Computed values

Crystal & Case & Method & Shortest nonbonded distance from adsorbate O to surface Cl [Å] & Largest change in C-H bond length on adsorption [Å] & Largest change in C-O bond length on adsorption [Å] & Largest change in O-H bond length on adsorption [Å] \\
\hline
acetic acid adsorbed on Si(111), with one Cl on each top Si atom & coverage 0.87 per nm², intact & r²SCAN+rVV10 & 3.24 & 0.002 & 0.002 & 0.001 \\